First-principles data

Formula  Symmetry  Case  Method  ε⊥ (normal to the (0001) plane) [%]
BiSnIn2Au  P3m1  -1.5% (0001) biaxial strain  r2SCAN  1.976
WC-type MoC  -  -0.75% (0001) biaxial strain  r2SCAN  0.283